{"compound": "fluorinated wurtzite ZnO(10-10) (F coverage 11.9 nm⁻²)", "system": "surface Zn atom (bonded to 2 O and F, and to Cl of the adsorbate; 1.2 Å below the adsorbate-free surface's top heavy atom) beside reacted SiH2Cl2 (split into ClFH2Si (with F from the slab, with no bond to the surface) and Cl (on Zn)), coverage 0.75 per nm²", "method": "PBEsol ΔSCF on r²SCAN+rVV10 geometries", "remark": "its lab check passed, but had no case like this; the surface is metastable, as it has a lower form; its calibration, in a metal, may not carry over; other products may be lower", "core-level Zn 2p3/2 binding energy (from the vacuum level of the adsorbate-free surface, calibrated to one measured line) [eV]": 1028.04}